Al1 P1 Se2 Te2 in #1 | WC (remark: doubtful: it relaxed to a cell whose proportions differ from the given one's by over 8%) | average electron effective mass: 0.59 m0
Ca4Pt3 in R-3m, (0001) surface, 7.9 Å film | r²SCAN | density of states within about 0.2 eV of the Fermi energy: 0.276 states/eV per atom
ZrTiSiGe in Pm, (010) surface, 5.5 Å film | r²SCAN | workfunction: 3.92 eV
Ge2 Y1 Zn2 in #63 | PET-MAD-S 1.6 (machine-learned potential) | V/N: 18.4 Å^3/atom
Al3 Ga2 In1 P4 Sb2 in #1 | HSE06 | computed bandgap energy: 1.68 eV
(10$\bar{1}$0)-oriented Ga3 Sr2 Zn6 surface in #189, slab thickness = 20.0 Å | GGA-PBEsol | workfunction: 3.26 eV
Sr6Mg2N in Fm-3m, neutral Sr-on-Mg antisite, 36-atom cell | OFR2 | density of states within about 0.4 eV of the Fermi energy: 0.950 states/eV per atom
HfRhPtAl in I-4m2, Ta substituting for Hf, 1 in 8 | HSE06 | substitution energy: 1.39 eV